{"compound": "interfacial Si dangling bond with two Si and one Ge neighbours at SiO2 on Si0.75Ge0.25(110) coherently strained to Si", "system": "0.8 Å into the Si0.75Ge0.25 from interface 2, total charge +1, reaction: Si-H + H in a bond of the channel → bare Si + H2", "method": "r2SCAN meta-GGA", "remark": "one path at one site in one model; the reactants have a lower arrangement; the same calculation in HSE06 missed its lab check", "E(initial) − E(neutral DB) − E(H2, gas) − E(hole at Si0.75Ge0.25 VBM) [eV]": 0.34}